Calculated properties

According to binary-encounter-Bethe (BEB) theory on G0W0 levels//ωB97X-D3(BJ), gaseous Hf(OMe)4(NHMe2) (name: (dimethylamine)tetramethoxohafnium) (remark: not checked against measurements) has an electron-impact ionization rate coefficient (Maxwellian electrons, kT = 2 eV) of 8.2e-16 m³/s, an electron-impact ionization rate coefficient (Maxwellian electrons, kT = 3 eV) of 6.6e-15 m³/s, an electron-impact ionization rate coefficient (Maxwellian electrons, kT = 5 eV) of 4.3e-14 m³/s and an electron-impact ionization rate coefficient (Maxwellian electrons, kT = 10 eV) of 2.3e-13 m³/s.
According to binary-encounter-Bethe (BEB) theory on Hartree-Fock orbitals with an ωB97M-V threshold, gaseous MeNO2 (name: nitromethane) (remark: not checked against measurements) has an electron-impact ionization rate coefficient (Maxwellian electrons, kT = 2 eV) of 7.6e-17 m³/s, an electron-impact ionization rate coefficient (Maxwellian electrons, kT = 3 eV) of 7.6e-16 m³/s, an electron-impact ionization rate coefficient (Maxwellian electrons, kT = 5 eV) of 5.9e-15 m³/s and an electron-impact ionization rate coefficient (Maxwellian electrons, kT = 10 eV) of 3.7e-14 m³/s.
According to binary-encounter-Bethe (BEB) theory on G0W0 levels//ωB97X-D3(BJ), gaseous iPr-fmd (name: the neutral radical of the N,N'-diisopropylformamidinato ligand) (remark: not checked against measurements) has an electron-impact ionization rate coefficient (Maxwellian electrons, kT = 2 eV) of 4.4e-16 m³/s, an electron-impact ionization rate coefficient (Maxwellian electrons, kT = 3 eV) of 4e-15 m³/s, an electron-impact ionization rate coefficient (Maxwellian electrons, kT = 5 eV) of 2.8e-14 m³/s and an electron-impact ionization rate coefficient (Maxwellian electrons, kT = 10 eV) of 1.6e-13 m³/s.
According to binary-encounter-Bethe (BEB) theory on G0W0 levels//ωB97X-D3(BJ), gaseous RuCp(CO) (name: carbonyl(cyclopentadienyl)ruthenium) (remark: not checked against measurements) has an electron-impact ionization rate coefficient (Maxwellian electrons, kT = 2 eV) of 1.7e-15 m³/s, an electron-impact ionization rate coefficient (Maxwellian electrons, kT = 3 eV) of 8.9e-15 m³/s, an electron-impact ionization rate coefficient (Maxwellian electrons, kT = 5 eV) of 4.2e-14 m³/s and an electron-impact ionization rate coefficient (Maxwellian electrons, kT = 10 eV) of 1.8e-13 m³/s.
According to binary-encounter-Bethe (BEB) theory on G0W0 levels//ωB97X-D3(BJ), gaseous SeBr2 (name: selenium dibromide) (remark: not checked against measurements) has an electron-impact ionization rate coefficient (Maxwellian electrons, kT = 2 eV) of 5.5e-16 m³/s, an electron-impact ionization rate coefficient (Maxwellian electrons, kT = 3 eV) of 4.1e-15 m³/s, an electron-impact ionization rate coefficient (Maxwellian electrons, kT = 5 eV) of 2.4e-14 m³/s and an electron-impact ionization rate coefficient (Maxwellian electrons, kT = 10 eV) of 1.1e-13 m³/s.
According to binary-encounter-Bethe (BEB) theory on G0W0 levels//ωB97X-D3(BJ), gaseous PH2(OEt) (name: ethoxyphosphine) (remark: not checked against measurements) has an electron-impact ionization rate coefficient (Maxwellian electrons, kT = 2 eV) of 2.5e-16 m³/s, an electron-impact ionization rate coefficient (Maxwellian electrons, kT = 3 eV) of 2.1e-15 m³/s, an electron-impact ionization rate coefficient (Maxwellian electrons, kT = 5 eV) of 1.5e-14 m³/s and an electron-impact ionization rate coefficient (Maxwellian electrons, kT = 10 eV) of 7.9e-14 m³/s.
At the binary-encounter-Bethe (BEB) theory on G0W0 levels//ωB97X-D3(BJ) level, gaseous SiMe2(OSiMe3) (name: dimethyl(trimethylsiloxo)silicon) (remark: not checked against measurements) shows an electron-impact ionization rate coefficient (Maxwellian electrons, kT = 2 eV) of 7.4e-16 m³/s, an electron-impact ionization rate coefficient (Maxwellian electrons, kT = 3 eV) of 5.3e-15 m³/s, an electron-impact ionization rate coefficient (Maxwellian electrons, kT = 5 eV) of 3.3e-14 m³/s and an electron-impact ionization rate coefficient (Maxwellian electrons, kT = 10 eV) of 1.7e-13 m³/s.
According to binary-encounter-Bethe (BEB) theory on G0W0 levels//ωB97X-D3(BJ), gaseous Ru(CO)3(PF3) (name: tricarbonyl(trifluorophosphine)ruthenium) (remark: not checked against measurements) has an electron-impact ionization rate coefficient (Maxwellian electrons, kT = 2 eV) of 6.5e-16 m³/s, an electron-impact ionization rate coefficient (Maxwellian electrons, kT = 3 eV) of 4.2e-15 m³/s, an electron-impact ionization rate coefficient (Maxwellian electrons, kT = 5 eV) of 2.4e-14 m³/s and an electron-impact ionization rate coefficient (Maxwellian electrons, kT = 10 eV) of 1.3e-13 m³/s.
At the binary-encounter-Bethe (BEB) theory on G0W0 levels//ωB97X-D3(BJ) level, gaseous HfF3(NH2) (name: amidotrifluorohafnium) (remark: not checked against measurements) shows an electron-impact ionization rate coefficient (Maxwellian electrons, kT = 2 eV) of 9e-17 m³/s, an electron-impact ionization rate coefficient (Maxwellian electrons, kT = 3 eV) of 9.5e-16 m³/s, an electron-impact ionization rate coefficient (Maxwellian electrons, kT = 5 eV) of 8e-15 m³/s and an electron-impact ionization rate coefficient (Maxwellian electrons, kT = 10 eV) of 5.1e-14 m³/s.
According to binary-encounter-Bethe (BEB) theory on G0W0 levels//ωB97X-D3(BJ), gaseous LaMe2(OH) (name: hydroxodimethyllanthanum) (remark: not checked against measurements) has an electron-impact ionization rate coefficient (Maxwellian electrons, kT = 2 eV) of 1e-15 m³/s, an electron-impact ionization rate coefficient (Maxwellian electrons, kT = 3 eV) of 6.2e-15 m³/s, an electron-impact ionization rate coefficient (Maxwellian electrons, kT = 5 eV) of 3.1e-14 m³/s and an electron-impact ionization rate coefficient (Maxwellian electrons, kT = 10 eV) of 1.3e-13 m³/s.
At the binary-encounter-Bethe (BEB) theory on Hartree-Fock orbitals with an ωB97M-V threshold level, gaseous GaCl2(iPr-amd) (name: dichloro(N,N'-diisopropylacetamidinato)gallium) (remark: not checked against measurements) shows an electron-impact ionization rate coefficient (Maxwellian electrons, kT = 2 eV) of 5.9e-16 m³/s, an electron-impact ionization rate coefficient (Maxwellian electrons, kT = 3 eV) of 5e-15 m³/s, an electron-impact ionization rate coefficient (Maxwellian electrons, kT = 5 eV) of 3.5e-14 m³/s and an electron-impact ionization rate coefficient (Maxwellian electrons, kT = 10 eV) of 2e-13 m³/s.
According to binary-encounter-Bethe (BEB) theory on G0W0 levels//ωB97X-D3(BJ), gaseous AlH2Br (name: bromodihydridoaluminium) (remark: not checked against measurements) has an electron-impact ionization rate coefficient (Maxwellian electrons, kT = 2 eV) of 2.3e-16 m³/s, an electron-impact ionization rate coefficient (Maxwellian electrons, kT = 3 eV) of 2.1e-15 m³/s, an electron-impact ionization rate coefficient (Maxwellian electrons, kT = 5 eV) of 1.4e-14 m³/s and an electron-impact ionization rate coefficient (Maxwellian electrons, kT = 10 eV) of 6.8e-14 m³/s.
At the binary-encounter-Bethe (BEB) theory on G0W0 levels//ωB97X-D3(BJ) level, gaseous Mo(C2H4)(CO)5 (name: pentacarbonyl(ethylene)molybdenum) (remark: not checked against measurements) shows an electron-impact ionization rate coefficient (Maxwellian electrons, kT = 2 eV) of 1.2e-15 m³/s, an electron-impact ionization rate coefficient (Maxwellian electrons, kT = 3 eV) of 6.8e-15 m³/s, an electron-impact ionization rate coefficient (Maxwellian electrons, kT = 5 eV) of 3.7e-14 m³/s and an electron-impact ionization rate coefficient (Maxwellian electrons, kT = 10 eV) of 1.8e-13 m³/s.
According to binary-encounter-Bethe (BEB) theory on G0W0 levels//ωB97X-D3(BJ), gaseous CBr (name: bromomethylidyne radical) (remark: not checked against measurements) has an electron-impact ionization rate coefficient (Maxwellian electrons, kT = 2 eV) of 1.8e-16 m³/s, an electron-impact ionization rate coefficient (Maxwellian electrons, kT = 3 eV) of 1.4e-15 m³/s, an electron-impact ionization rate coefficient (Maxwellian electrons, kT = 5 eV) of 9.1e-15 m³/s and an electron-impact ionization rate coefficient (Maxwellian electrons, kT = 10 eV) of 4.5e-14 m³/s.
At the binary-encounter-Bethe (BEB) theory on G0W0 levels//ωB97X-D3(BJ) level, gaseous ScCp2Br (name: bromobis(cyclopentadienyl)scandium) (remark: not checked against measurements) shows an electron-impact ionization rate coefficient (Maxwellian electrons, kT = 2 eV) of 1.5e-15 m³/s, an electron-impact ionization rate coefficient (Maxwellian electrons, kT = 3 eV) of 1e-14 m³/s, an electron-impact ionization rate coefficient (Maxwellian electrons, kT = 5 eV) of 5.5e-14 m³/s and an electron-impact ionization rate coefficient (Maxwellian electrons, kT = 10 eV) of 2.5e-13 m³/s.
According to binary-encounter-Bethe (BEB) theory on G0W0 levels//ωB97X-D3(BJ), gaseous InMe(OMe)2 (name: dimethoxo(methyl)indium) (remark: not checked against measurements) has an electron-impact ionization rate coefficient (Maxwellian electrons, kT = 2 eV) of 4.1e-16 m³/s, an electron-impact ionization rate coefficient (Maxwellian electrons, kT = 3 eV) of 3.3e-15 m³/s, an electron-impact ionization rate coefficient (Maxwellian electrons, kT = 5 eV) of 2.2e-14 m³/s and an electron-impact ionization rate coefficient (Maxwellian electrons, kT = 10 eV) of 1.1e-13 m³/s.
At the binary-encounter-Bethe (BEB) theory on G0W0 levels//ωB97X-D3(BJ) level, gaseous MoPhCl5 (name: pentachloro(phenyl)molybdenum) (remark: not checked against measurements) shows an electron-impact ionization rate coefficient (Maxwellian electrons, kT = 2 eV) of 9.9e-16 m³/s, an electron-impact ionization rate coefficient (Maxwellian electrons, kT = 3 eV) of 8.2e-15 m³/s, an electron-impact ionization rate coefficient (Maxwellian electrons, kT = 5 eV) of 5.3e-14 m³/s and an electron-impact ionization rate coefficient (Maxwellian electrons, kT = 10 eV) of 2.7e-13 m³/s.
At the binary-encounter-Bethe (BEB) theory on Hartree-Fock orbitals with an ωB97M-V threshold level, gaseous IrCl3(OH) (name: trichloro(hydroxo)iridium) (remark: not checked against measurements; its ionization threshold is unsure) shows an electron-impact ionization rate coefficient (Maxwellian electrons, kT = 2 eV) of 1.9e-16 m³/s and an electron-impact ionization rate coefficient (Maxwellian electrons, kT = 3 eV) of 2e-15 m³/s.
According to binary-encounter-Bethe (BEB) theory on G0W0 levels//ωB97X-D3(BJ), gaseous ZrCl2(NEt2) (name: dichloro(diethylamido)zirconium) (remark: not checked against measurements) has an electron-impact ionization rate coefficient (Maxwellian electrons, kT = 2 eV) of 1e-15 m³/s, an electron-impact ionization rate coefficient (Maxwellian electrons, kT = 3 eV) of 6.7e-15 m³/s, an electron-impact ionization rate coefficient (Maxwellian electrons, kT = 5 eV) of 3.9e-14 m³/s and an electron-impact ionization rate coefficient (Maxwellian electrons, kT = 10 eV) of 1.9e-13 m³/s.
At the binary-encounter-Bethe (BEB) theory on G0W0 levels//ωB97X-D3(BJ) level, gaseous NbOCl (name: chlorooxoniobium) (remark: not checked against measurements) shows an electron-impact ionization rate coefficient (Maxwellian electrons, kT = 2 eV) of 5.4e-16 m³/s, an electron-impact ionization rate coefficient (Maxwellian electrons, kT = 3 eV) of 3.5e-15 m³/s, an electron-impact ionization rate coefficient (Maxwellian electrons, kT = 5 eV) of 1.9e-14 m³/s and an electron-impact ionization rate coefficient (Maxwellian electrons, kT = 10 eV) of 8.5e-14 m³/s.
According to binary-encounter-Bethe (BEB) theory on G0W0 levels//ωB97X-D3(BJ), gaseous InH3(NMe3) (name: trihydrido(trimethylamine)indium) (remark: not checked against measurements) has an electron-impact ionization rate coefficient (Maxwellian electrons, kT = 2 eV) of 5e-16 m³/s, an electron-impact ionization rate coefficient (Maxwellian electrons, kT = 3 eV) of 3.8e-15 m³/s, an electron-impact ionization rate coefficient (Maxwellian electrons, kT = 5 eV) of 2.4e-14 m³/s and an electron-impact ionization rate coefficient (Maxwellian electrons, kT = 10 eV) of 1.2e-13 m³/s.
At the binary-encounter-Bethe (BEB) theory on G0W0 levels//ωB97X-D3(BJ) level, gaseous Ta(NtBu)(NEtMe) (name: (tert-butylimido)(ethylmethylamido)tantalum) (remark: not checked against measurements) shows an electron-impact ionization rate coefficient (Maxwellian electrons, kT = 2 eV) of 3e-15 m³/s, an electron-impact ionization rate coefficient (Maxwellian electrons, kT = 3 eV) of 1.4e-14 m³/s, an electron-impact ionization rate coefficient (Maxwellian electrons, kT = 5 eV) of 6.3e-14 m³/s and an electron-impact ionization rate coefficient (Maxwellian electrons, kT = 10 eV) of 2.6e-13 m³/s.
At the binary-encounter-Bethe (BEB) theory on Hartree-Fock orbitals with an ωB97M-V threshold level, gaseous CoCp(SMe2) (name: (cyclopentadienyl)(dimethyl sulfide)cobalt) (remark: not checked against measurements) shows an electron-impact ionization rate coefficient (Maxwellian electrons, kT = 2 eV) of 1.5e-15 m³/s, an electron-impact ionization rate coefficient (Maxwellian electrons, kT = 3 eV) of 7.6e-15 m³/s, an electron-impact ionization rate coefficient (Maxwellian electrons, kT = 5 eV) of 3.7e-14 m³/s and an electron-impact ionization rate coefficient (Maxwellian electrons, kT = 10 eV) of 1.7e-13 m³/s.
At the binary-encounter-Bethe (BEB) theory on G0W0 levels//ωB97X-D3(BJ) level, gaseous Co(MeCp)H (name: hydrido(methylcyclopentadienyl)cobalt) (remark: not checked against measurements) shows an electron-impact ionization rate coefficient (Maxwellian electrons, kT = 2 eV) of 6.6e-16 m³/s, an electron-impact ionization rate coefficient (Maxwellian electrons, kT = 3 eV) of 4.5e-15 m³/s, an electron-impact ionization rate coefficient (Maxwellian electrons, kT = 5 eV) of 2.6e-14 m³/s and an electron-impact ionization rate coefficient (Maxwellian electrons, kT = 10 eV) of 1.3e-13 m³/s.
At the binary-encounter-Bethe (BEB) theory on G0W0 levels//ωB97X-D3(BJ) level, gaseous ZnEt(OSiH3) (name: ethyl(siloxo)zinc) (remark: not checked against measurements) shows an electron-impact ionization rate coefficient (Maxwellian electrons, kT = 2 eV) of 2.7e-16 m³/s, an electron-impact ionization rate coefficient (Maxwellian electrons, kT = 3 eV) of 2.5e-15 m³/s, an electron-impact ionization rate coefficient (Maxwellian electrons, kT = 5 eV) of 1.8e-14 m³/s and an electron-impact ionization rate coefficient (Maxwellian electrons, kT = 10 eV) of 9.5e-14 m³/s.
At the binary-encounter-Bethe (BEB) theory on G0W0 levels//ωB97X-D3(BJ) level, gaseous GeCl2(OEt) (name: dichloro(ethoxo)germanium) (remark: not checked against measurements) shows an electron-impact ionization rate coefficient (Maxwellian electrons, kT = 2 eV) of 3.3e-16 m³/s, an electron-impact ionization rate coefficient (Maxwellian electrons, kT = 3 eV) of 3e-15 m³/s, an electron-impact ionization rate coefficient (Maxwellian electrons, kT = 5 eV) of 2.2e-14 m³/s and an electron-impact ionization rate coefficient (Maxwellian electrons, kT = 10 eV) of 1.2e-13 m³/s.
At the binary-encounter-Bethe (BEB) theory on G0W0 levels//ωB97X-D3(BJ) level, gaseous AlMe2(AsH3) (name: (arsine)dimethylaluminium) (remark: not checked against measurements) shows an electron-impact ionization rate coefficient (Maxwellian electrons, kT = 2 eV) of 1.6e-15 m³/s, an electron-impact ionization rate coefficient (Maxwellian electrons, kT = 3 eV) of 7.6e-15 m³/s, an electron-impact ionization rate coefficient (Maxwellian electrons, kT = 5 eV) of 3.5e-14 m³/s and an electron-impact ionization rate coefficient (Maxwellian electrons, kT = 10 eV) of 1.4e-13 m³/s.